First-principles data

[MACE-MPA-0 (machine-learned potential)] CuBa2Se3 (space group Immm): volume per atom = 31.1 Å³ per atom
[PBEsol] Ca3SrO4 (space group P-43m): volume per atom = 18.3 Å³ per atom